Computed values

- non-crystalline In–Ga–Zn oxide with [In]:[Ga]:[Zn] = 2:1:3, Ga atom (bonded to 6 O; to 5 O without the defect; 2.56 Å from the defect) at interstitial H (charge +1; as a hydroxyl; nearest metals Zn at 2.3 Å, Ga at 2.5 Å, Ga at 2.6 Å, In at 2.6 Å and In at 2.9 Å): HSE06 on r²SCAN geometries (remark: such values missed their lab check; a learned potential made the glass; the sign means little, as η is near 1) gallium-71 quadrupolar coupling C_Q -16.3 MHz
- amorphous In-Ga mixed oxide with a molar In-to-Ga ratio of 3:1, Ga atom (bonded to 5 O at 1.86 to 2.11 Å), defect-free, quenched sample 5: r²SCAN with semicore states (remark: such values missed their lab check; a learned potential made the glass) gallium-71 quadrupolar coupling C_Q -13.5 MHz